elementary step SiCl₄* → SiCl₃* + Cl* on the Si termination of tetragonal WSi₂(112) at 7.2 nm⁻² N precoverage, 1.24 nm² cell by harmonic transition-state theory on rev-vdW-DF2 (remark: this method missed its lab check on clean surfaces' barriers; the surface itself rearranges; the barrier may be too high, as the path starts above the reactants' lowest state; the saddle has no imaginary mode on a rigid slab; the layer rearranges into a higher form than its reference, and a lower one may exist) => log10 k_fwd (s⁻¹) at 200 °C -1.8, log10 k_fwd (s⁻¹) at 300 °C 0.7, log10 k_fwd (s⁻¹) at 400 °C 2.4, lg(k_rev/s⁻¹) at 300 °C, site-normalised, unit coverages -10.0
crystalline Si₃Ge (P-4m2) with 3.8×10²⁰ cm⁻³ of As impurities at 1.04% Si-site occupancy, ordered alloy, periodic array of neutral dopants, site beside 2 Si and 2 Ge, at the undoped r2SCAN lattice, site symmetry mm2, no spin-orbit coupling by TASK on r²SCAN geometries (remark: not checked against measurements; another form is close in energy, and other methods may prefer it) => cell volume times rms matrix element of the dopant potential between conduction states separated by 0.57 Å⁻¹ and lying 0.21 eV from the band edge 19 eV Å³
gas-phase protolysis Ni(CH2CHCH2)Cp + (CH3)2NNH2 → Ni(CH3N(CH3)NH)Cp + CH3CHCH2 by ωB97X-D3(BJ) => Ni-N bond length in the first product (bond formed by the reaction) 1.86 Å, Mayer bond order of the new Ni-N bond in the first product 1.39, Hirshfeld partial charge on the Ni atom of the first product 0.09 e, distance between the newly bonded H and C atoms in the second product 1.10 Å, Mayer bond index for the H-C bond formed in the second product 0.96
reaction CoCp(CO)2* → CoCp(CO)* + CO* on Co/Si-terminated CoSi2(110) by rev-vdW-DF2 (remark: it probably has a faster way to split) => Co–C distance in the transition state, breaking bond 2.19 Å, abs(ν_imag) at the TS, rigid slab 128 1/cm, net charge on the adsorbate at the saddle point (Bader partitioning) -0.89 e, ΔZPE‡ (forward) -0.02 eV
bare (0001) surface of β-Si₃N₄ in a reconstructed form, recoil ejection of Si from the surface, kick along the outward normal to the Si atom, which has 3 Si-N bonds to the surface and lies 0.66 Å below the highest atom, 1.50 nm² cell at 0 K, one trajectory after a recoil of 17.81 eV, the departing fragment being the kicked atoms with any ligands that hung on them, less any that have broken away by r²SCAN molecular dynamics => drag-back force on the escaping fragment at 44.06 fs 3.82 eV/Å, drag-back force on the escaping fragment at 58.09 fs 5.72 eV/Å, drag-back force on the escaping fragment at 76.22 fs 3.77 eV/Å, drag-back force on the escaping fragment at 87.84 fs 4.13 eV/Å
hafnium zirconate (P-1, #2), point defect Arᵢ, an ordered alloy by DD-RSH-CAM (remark: this charge state isn't settled) => r_min(Ar–O), charge state q = +2 2.48 Å, r_min(Ar–O), charge state q = 0 2.35 Å, r_min(Ar–O), charge state q = -1 2.38 Å, r_min(Ar–O), charge state q = -2 2.40 Å
non-crystalline In–Ga–Zn oxide with [In]:[Ga]:[Zn] = 5:1:6, O atom (bonded to 2 In and 2 Zn at 2.00 to 2.50 Å), defect-free, quenched sample 6 by r²SCAN with semicore states (remark: such values missed their lab check; a learned potential made the glass) => ¹⁷O QCC (C_Q) 2.29 MHz
4H-SiC(0001):OH (1 OH per top Si), band of the torsion of OH bonded to Si (mixed with the motion of the slab's own bonds; 3 modes per cell) at the reacting site before the step O-H* + HfCl4 → O-HfCl3* + HCl, 1.0 nm² cell by r²SCAN+rVV10 (remark: an idealized termination; less sure, as it couples to atoms that were held) => harmonic vibrational frequency (intensity-weighted average) 620 1/cm, ω_harm (D in place of H) 499 1/cm
bare Cu(111), C atom (bonded to 3 H and C; one of 2 alike) of intact adsorbed 3-hexyne, coverage 0.67 per nm² by r²SCAN+rVV10 => shortest C–H bond length 1.09 Å, d_max(C–H) 1.10 Å, bonded C–C distance 1.53 Å, height above the topmost non-hydrogen atom of the adsorbate-free surface 3.3 Å
surface step SiH₃CH₃* → SiH₂CH₃* + H* on the Ni termination of δ-Ni₂Si(100) (cell axes b < a < c) covered beforehand with 5.7 CO per nm², 1.05 nm² cell by RPBE//rev-vdW-DF2 (remark: not checked against measurements; the layer rearranges into a higher form than its reference, and a lower one may exist) => ΔEr (each adsorbed species calculated separately) 0.14 eV
dipalladium silicide (P-62m, #189), free-standing wire, 0.87 nm across and running along [2-1-10],, 27 atoms per repeat, as Pd18Si9 by PBEsol + non-self-consistent spin-orbit coupling on rescaled r²SCAN geometries (remark: partly reconstructed from the ideal cut) => Fermi-level DOS per atom 0.273 states/(eV atom)
(111) SrF₂ surface, reaction Sr* + 2 F* + 2 SiI4(g) → Sr vacancy + SrI2(g) + 2 SiFI3(g) at a top Sr atom (originally bonded to 7 F), 1.29 nm² cell by r²SCAN+rVV10 (remark: this method missed its lab check on which materials etch) => overall reaction energy per removed atom 4.86 eV
amorphous ternary oxide containing indium and gallium in a mole ratio of 1 to 1, O atom (bonded to 3 In and 1 Ga; 2.80 Å from the defect) at an O vacancy holding one H (charge -1; as H on metal; the missing O was bonded to 3 In and 1 Ga; nearest metals Ga at 1.5 Å, In at 2.4 Å, In at 2.4 Å, In at 2.5 Å and Ga at 3.6 Å) by DFT-r2SCAN (remark: such values missed their lab check; a learned potential made the glass; it may ionize in a larger cell; metals trap two of the electrons, and in HSE06 such forms are almost never as stable as charge +1) => ¹⁷O QCC (C_Q) -2.02 MHz, EFG asymmetry parameter η 0.50
amorphous ternary oxide containing gallium and zinc in a mole ratio of 1 to 2, O atom (neighbours Ga at 1.93 Å (which has 4 O), Ga at 1.93 Å (4 O), Zn at 2.08 Å (3 O), Zn at 2.23 Å (4 O); 4.88 Å from the defect) at an O vacancy holding one H (charge 0; as H on metal; the missing O was bonded to 1 Ga and 3 Zn; nearest metals Ga at 1.7 Å, Zn at 2.0 Å, Zn at 2.8 Å, Zn at 3.1 Å and Ga at 3.5 Å) by DFT-r2SCAN (remark: a learned potential made the glass; the structure isn't a minimum in HSE06; it may ionize in a larger cell; this form is never the stable one in HSE06) => s-orbital spin population in the atom's PAW sphere 0.011 electrons, p-orbital spin population in the atom's PAW sphere 0.034 electrons
*BH₂ → *BH + *H over Pt(111) by optB88-vdW//rev-vdW-DF2 (remark: not checked against measurements) => ΔEr (each adsorbed species calculated separately) -0.78 eV
t-HfO₂:Gd (P42/nmc) with 6.25% Gd on the cation sublattice and 1.56% charge-compensating V_O on the O sublattice, clamped to the polar phase's (111) plane at +2% biaxial strain, in its own lowest orientation, one quasi-random Hf30Gd2O63 cell by HSE06 on r²SCAN+rVV10 geometries (remark: not checked against measurements; the tetragonal cell is distorted, and is tetragonal only on average; 4f levels left out) => highest occupied electronic level measured from that of the polar Pca2_1 film, with energies lined up at the anions -0.02 eV, conduction band minimum relative to that of the polar Pca21 film (aligned at the anions) 0.94 eV
W(NtBu)2(NMe2)2 adsorbed on fluorinated wurtzite ZnO(10-10), with 11.9 F per nm², coverage 0.50 per nm², intact by HSE06-D3//r²SCAN+rVV10 (remark: not checked against measurements; the surface is metastable, as it has a lower form; a bond of the surface opens) => electronic adsorption energy ΔE_ads, exothermic negative -2.21 eV
bixbyite dysprosium oxide, gold substituting for dysprosium, at the 24d position, 6 × O at ⟨d⟩ = 2.28 Å by DD-RSH-CAM (remark: this charge state isn't settled) => r_min(Au–O), charge state q = +3 1.98 Å, Au off-site displacement, q = +3 0.80 Å, r_min(Au–O), charge state q = +1 1.97 Å, Au off-site displacement, q = +1 0.19 Å, r_min(Au–O), charge state q = 0 1.97 Å, Au off-site displacement, q = 0 0.22 Å
monolayer ZrSSe on monolayer PtSe₂, S-Zr-Se from the bottom, in AbC BcA stacking, sites lettered from the bottom, anions in capitals, strained to a common lattice by r²SCAN+rVV10 (remark: not checked against measurements) => highest valence-band energy minus the top-side vacuum energy, at 0.21 of the way from the Γ point to the K point -6.084 eV, contribution of layer 1 from the bottom to the valence band maximum 86 %, contribution of layer 2 from the bottom to the valence band maximum 14 %, conduction band minimum at M relative to the top vacuum level -5.234 eV, CBM weight on layer 1 from the bottom 1 %, CBM weight on layer 2 from the bottom 99 %
beta-gallium sesquioxide, nearest-neighbor Ca_Ga–Al_Ga pair, charge +1, spin 1, on the Ga site with 6 O at a mean 2.00 Å and the Ga site with 6 O at a mean 2.00 Å, about C1 symmetry by DFT-HSE06 => spin population summed over all Al atoms -0.01 electrons, spin population summed over all Ca atoms 0.00 electrons, spin population summed over all Ga atoms -0.03 electrons, spin population summed over all O atoms 2.04 electrons
indium gallium zinc oxide (P2/m, #10), nearest-neighbor Va_Zn–Sn_Ga pair, with its cations ordered, net spin 1 μB at charge 0 and 0 μB at charge -1 by HISS (remark: one charge is never the lowest (negative U); such values missed their lab check) => photon energy of vertical emission on electron capture at charge 0, if radiative 1.30 eV, E_abs for electron photoemission to the conduction band from q = -1 (vertical) 3.81 eV, vertical emission energy for radiative capture of a hole by the defect in charge state -1 0.23 eV, vertical photoionisation energy for hole release from charge state 0 2.74 eV
HBr-induced splitting of AlCl₂(H₂O)-NH₂ (AlN model cluster) at its Al–N bond under aqueous conditions, 3 further explicit waters, etchant at 1 mol/L, its parts already together, a path on which the metal first binds the new group by ωB97M-V/SMD//B3LYP-D4 (remark: this method missed its lab check; the metal has fewer neighbors than in many solids, so may react far more easily than its film; the metal may hold too few waters; ωB97M-V's barriers on metals are below measured ones) => gas-phase electronic term ΔE‡_gas of the Gibbs energy of activation at 25 °C 126.8 kJ/mol, contribution of implicit solvation to the free energy of activation at 25 °C -24.2 kJ/mol, zero-point component ΔE_ZPE of the Gibbs activation energy at 25 °C -7.0 kJ/mol, thermal enthalpy correction to ΔG‡ (excluding ZPE) at 25 °C 1.6 kJ/mol, entropic contribution (−TΔS‡) to the Gibbs free energy of activation at 25 °C -4.1 kJ/mol
the reaction Al(CH2CHCH2)(N(CH3)2)2* → Al(N(CH3)2)2* + CH2CHCH2* on Al-terminated Ni2Al3(10-11) by harmonic transition-state theory on RPBE//rev-vdW-DF2 (remark: the barrier may be too low, as DFT didn't follow the whole path; the barrier may be far too high, as the path may not begin at the reactant's lowest pose) => log10 k_fwd (s⁻¹) at 200 °C 9.4, log10 k_fwd (s⁻¹) at 300 °C 10.2, log10 k_fwd (s⁻¹) at 400 °C 10.8, lg(k_rev/s⁻¹) at 300 °C, site-normalised, unit coverages 4.5, log10 of the reactive sticking probability at 300 °C -0.1
Al₂O₃/In₀.₅Ga₀.₅As(110) stack, Al atom (bonded to 4 O at 1.79 to 1.89 Å and 1 F at 1.83 Å; bonded to the added F; 1.4 Å into the amorphous Al2O3 from the interface) at a Ga dangling bond (backed by three As) with added F (charge 0; 0.6 Å into the In0.5Ga0.5As from the interface) in a stack by HSE06 ΔSCF (remark: atoms' shifts narrowly missed their lab check; one small model of the interface; the alloy is an ordered stand-in; the frozen core made Al's shifts 12% off in test molecules) => Al 2p binding energy shift with respect to the same atom without the defect -0.07 eV